{"formula": "amorphous HfO2 with 6.7 OH per nm², then modified (added HF: 6.7 per nm²)", "case": "recoil ejection of H2O from the surface, kick along the outward normal to the group H2O as a whole, which has no covalent bonds to the surface and whose H is outermost, 1.19 nm² cell at 0 K, one trajectory after a recoil of 1.017 eV", "xc": "r²SCAN molecular dynamics", "remark": "may be off, as the trajectory didn't conserve energy well; a learned potential made the glass", "spin magnetic moment within the atom-centered spheres of the H₂O at 16.3 fs into the trajectory [μB]": 0.00, "spin magnetic moment within the atom-centered spheres of the H₂O at 34.3 fs into the trajectory [μB]": 0.00, "spin magnetic moment within the atom-centered spheres of the H₂O at 56.8 fs into the trajectory [μB]": 0.00, "spin magnetic moment within the atom-centered spheres of the H₂O at 82.3 fs into the trajectory [μB]": 0.00, "spin magnetic moment within the atom-centered spheres of the H₂O at 112.3 fs into the trajectory [μB]": 0.00}
{"formula": "elementary step Al(CH₃)₂Cl* → Al(CH₃)₂* + Cl* on CoAl(110) (Al/Co termination, CH₂CHCH₂ precoverage 3.3 nm⁻²)", "case": "0.91 nm² cell", "xc": "r²SCAN+rVV10//rev-vdW-DF2", "remark": "the same calculation in rev-vdW-DF2 missed its lab check on clean surfaces' barriers; the barrier may be too high, as the path starts above the reactants' lowest state; the layer rearranges into a higher form than its reference, and a lower one may exist; no saddle, and the path may rise further; the slab's lower magnetic state isn't used", "barrier along the proposed path, relative to the adsorbed reactant [eV]": 0.58, "Ea,app along the proposed path (gas-phase reactant as reference) [eV]": -1.25}
{"formula": "hexagonal lanthana", "case": "N replacing O, net spin 0 μB at charge +7 and 1 μB at charge +6, in a metastable form at charge +7", "xc": "DFT-r2SCAN", "remark": "it has rearranged away from the named sites; one charge is never the lowest (negative U); an unsure charge correction; one charge would lose its carrier to a band; such values missed their lab check", "ħΩ (charge +7, +7/+6 configuration coordinate) [meV]": 28, "Franck–Condon shift dFC in charge state +6, from the geometry of charge state +7 [eV]": 1.40, "Huang–Rhys factor for lattice relaxation after the charge-state change +7 → +6, evaluated in charge state +6": 37, "ħΩ (charge +6, +7/+6 configuration coordinate) [meV]": 34, "PL band width W(0 K) for electron capture by the +7 state [eV]": 0.51}
{"formula": "amorphous In-Ga-Zn oxide (In:Ga:Zn = 2:3:1)", "case": "In atom (neighbours O at 2.03, 2.07, 2.09, 2.16 and 2.49 Å; nearest metal Zn at 3.09 Å; 4.51 Å from the defect) at an O vacancy holding one H (charge 0; as H on metal; the missing O was bonded to 2 In and 2 Ga; nearest metals Ga at 2.0 Å, In at 2.1 Å, Ga at 2.2 Å, In at 2.2 Å and Zn at 3.4 Å)", "xc": "LAK on r²SCAN geometries", "remark": "a learned potential made the glass; it may ionize in a larger cell; this form is never the stable one in HSE06", "integrated s spin density within the atom's PAW sphere [electrons]": 0.008, "p-orbital spin population in the atom's PAW sphere [electrons]": 0.004, "nd↑ − nd↓ in the atom's PAW sphere [electrons]": 0.000}
{"formula": "unfunctionalized GaN(101̄0)", "case": "ordered monolayer of the alcohol C10H5F17O (R-OH → RO* + H*, R = 1H,1H,2H,2H-perfluorodecyl, H* on a surface anion), 2.43 molecules per nm², 2 per cell", "xc": "optB88-vdW on rev-vdW-DF2 geometries", "remark": "this kind of calculation missed its lab check; such changes were mostly too negative", "WF shift vs. uncoated substrate (flat-band vacuum-level step) [eV]": -0.10}
{"formula": "a-InGaO (In:Ga = 2:1)", "case": "O atom (bonded to 2 In and 2 Ga; 3.39 Å from the defect) at an O vacancy holding one H (charge +1; as H on metal; the missing O was bonded to 2 In and 1 Ga; nearest metals Ga at 1.9 Å, In at 2.3 Å, In at 2.6 Å, In at 3.2 Å and In at 3.4 Å)", "xc": "LAK on r²SCAN geometries", "remark": "such values missed their lab check; a learned potential made the glass", "oxygen-17 quadrupolar coupling C_Q [MHz]": 2.33}
{"formula": "amorphous Ga2O3", "case": "O atom (bonded to 3 Ga at 1.82 to 1.95 Å) (the lower in coupling of 2 such), defect-free, quenched sample 8", "xc": "HSE06 on r²SCAN geometries", "remark": "such values missed their lab check; a learned potential made the glass", "oxygen-17 quadrupolar coupling C_Q [MHz]": 4.92}
{"formula": "reaction Si₃H₈* → SiH₃SiHSiH₃* + H* on Si-terminated tetragonal WSi₂(112) precovered with 9.6 CO per nm²", "case": "1.24 nm² cell", "xc": "r²SCAN+rVV10//rev-vdW-DF2", "remark": "the same calculation in rev-vdW-DF2 missed its lab check on clean surfaces' barriers; the surface itself rearranges; the layer rearranges into a lower form than its reference; the layer has a lower arrangement that the search missed; counts from the reactant's rearranged layer; the top may be too high, as its layer is in a higher form than the reactant's; the search may have missed a lower arrangement of the layer; may include a further rebuilding of the surface; the layer is metastable; the top lies below the separated reactants or products", "Ea from the adsorbed reactant [eV]": 1.48}